{"compound": "ordered Mg₀.₆₂₅Zn₀.₃₇₅", "space_group": "P6₃/mcm", "system": "substitutional Sn impurity at the Zn site (SnZn), 1 in 12", "method": "DFT (LDA)", "density of states within about 0.4 eV of the Fermi level [states/eV per atom]": 0.372}
{"compound": "VNi", "space_group": "Pnma", "method": "DFT-HSE06", "density of states within about 0.4 eV of the Fermi level [states/eV per atom]": 0.572}
{"compound": "TiCo₃Al₂", "space_group": "P4/mmm", "method": "DFT-PBEsol", "density of states within about 0.4 eV of the Fermi level [states/eV per atom]": 0.637, "spin polarisation near the Fermi level [%]": 7.40, "largest spin moment on one atom [μB]": 0.364}
{"compound": "HfCu₄Al", "space_group": "F-43m", "system": "substitutional Ag impurity at the Cu site (AgCu), 1 in 16", "method": "SCAN", "density of states within about 0.4 eV of the Fermi level [states/eV per atom]": 0.408}
{"compound": "ZrW2MoS8", "space_group": "Cm", "system": "neutral W vacancy, 24-atom cell", "method": "rVV10", "remark": "doubtful: it relaxed to a cell whose proportions differ from the given one's by over 8%", "density of states within about 0.4 eV of the Fermi level [states/eV per atom]": 0.479}
{"compound": "Nb₅Pd₂", "space_group": "I4/mmm", "method": "HSEsol", "density of states within about 0.4 eV of the Fermi level [states/eV per atom]": 0.705}
{"compound": "Ba₃AlSn₂O₉", "space_group": "P-3m1", "system": "neutral interstitial Al (Alᵢ), 30-atom cell", "method": "DFT-HSE06", "density of states within about 0.4 eV of the Fermi level [states/eV per atom]": 0.043}
{"compound": "Sc₂TiGa₉", "space_group": "P4/mmm", "system": "neutral Ti on the Ga site (TiGa) (site 3 of 4), 24-atom cell", "method": "AM05", "density of states within about 0.4 eV of the Fermi level [states/eV per atom]": 0.513}
{"compound": "Sr₃LaTaAl₃O₁₂", "space_group": "Amm2", "method": "TM", "density of states within about 0.4 eV of the Fermi level [states/eV per atom]": 0.419}
{"compound": "La2AuZn4Al3", "space_group": "P-4m2", "system": "Si substituting for Al (5-fold site), 1 in 12", "method": "BEEF-vdW", "density of states within about 0.4 eV of the Fermi level [states/eV per atom]": 0.476}
{"compound": "Hf6TiN7", "space_group": "I4/mmm", "system": "Zr substituting for Hf (site 1 of 3), 8.33% Zr", "method": "DFT-PBEsol", "density of states within about 0.4 eV of the Fermi level [states/eV per atom]": 0.328}
{"compound": "Sr₂CaInN", "space_group": "P4/mmm", "method": "DFT-r2SCAN", "density of states within about 0.4 eV of the Fermi level [states/eV per atom]": 0.787}
{"compound": "ordered Zr₀.₂₅Ti₀.₇₅V₂", "space_group": "P3m1", "system": "substitutional Ta impurity at the Ti site (Ta_Ti) (next to 1 Ti, 12 V and 3 Zr), 1 in 9", "method": "DFT-HSE06", "density of states within about 0.4 eV of the Fermi level [states/eV per atom]": 1.001}
{"compound": "Ta₂Ru", "space_group": "P-3m1", "system": "substitutional Hf impurity at the Ta site (HfTa) (next to 5 Ru and 3 Ta), 1 in 24", "method": "HISS", "density of states within about 0.4 eV of the Fermi level [states/eV per atom]": 0.279}
{"compound": "Si11C", "space_group": "P-4m2", "method": "rev-vdW-DF2", "density of states within about 0.4 eV of the Fermi level [states/eV per atom]": 0.052}
{"compound": "FeCoAl2", "space_group": "P4/mmm", "system": "Rh substituting for Co, 1 in 8", "method": "DFT-PBEsol", "density of states within about 0.4 eV of the Fermi level [states/eV per atom]": 0.751, "spin polarisation near the Fermi level [%]": -36.02, "net spin moment of the cell [μB]": 3.793, "largest spin moment on one atom [μB]": 0.557}